Simulation summary

Sn$_{3}$NaSbTe$_{5}$ (R3m)
functional: Boltzmann equation in the hybrid HSE06
mean width of the phonons, as a share of their frequency, in HSE06 at 300 K: 10.9 %

CdAg$_{2}$SiTeSe$_{3}$ (Pc), temperature: 300
functional: Boltzmann equation in the hybrid HSE06
mean width of the phonons, as a share of their frequency, in HSE06 at 300 K: 10.2 %

Ho2Ti2O7 (Fd-3m)
functional: Boltzmann equation in the hybrid HSE06
mean width of the phonons, as a share of their frequency, in HSE06 at 300 K: 34.5 %

Sn$_{2}$Ag$_{3}$Ge$_{3}$P$_{6}$ (I$\bar{4}$3m)
functional: Boltzmann equation in the hybrid HSE06
mean width of the phonons, as a share of their frequency, in HSE06 at 300 K: 2.8 %

ZrTe$_{4}$ (P4/mcc)
functional: Boltzmann equation in the hybrid HSE06
mean width of the phonons, as a share of their frequency, in HSE06 at 300 K: 1.3 %

pyrochlore indium germanate
functional: Boltzmann equation in the hybrid HSE06
mean width of the phonons, as a share of their frequency, in HSE06 at 300 K: 8.6 %

AlTlSiO$_{4}$ (P2$_{1}$/c)
functional: Boltzmann equation in the hybrid HSE06
mean width of the phonons, as a share of their frequency, in HSE06 at 300 K: 23.3 %

tricalcium aluminate (R3), temperature: 300
functional: Boltzmann equation in the hybrid HSE06
mean width of the phonons, as a share of their frequency, in HSE06 at 300 K: 11.7 %